compound	system	theory	remark	elastic stiffness C11 [GPa]	elastic stiffness C22 [GPa]	elastic stiffness C33 [GPa]	elastic stiffness C23 [GPa]	elastic stiffness C13 [GPa]	elastic stiffness C12 [GPa]
polar orthorhombic (Pca21) HfO2 with Al on 6.25% of the cation sites and Nb on 6.25% of the cation sites	(001) film at -2% biaxial strain, one quasi-random Hf28Al2Nb2O64 cell, single domain, axis 1 the long one and 3 along the polarization as counted from fluorite	r2SCAN+rVV10	not checked against measurements	455	413	424	154	134	193